Computed values

LAK on r²SCAN geometries run on underdense amorphous InGaZnO4 of density 5.24 g/cm³, O atom (bonded to 2 In and 2 Zn; 3.36 Å from the defect) at an O vacancy holding one H (charge -1; as H on metal; the missing O was bonded to 2 In and 2 Zn; nearest metals In at 1.7 Å, Zn at 1.8 Å, In at 2.1 Å, Zn at 2.3 Å and Ga at 3.4 Å) (remark: such values missed their lab check; a learned potential made the glass; it may ionize in a larger cell; metals trap two of the electrons, and in HSE06 such forms are almost never as stable as charge +1) finished: oxygen-17 quadrupolar coupling C_Q = 1.84 MHz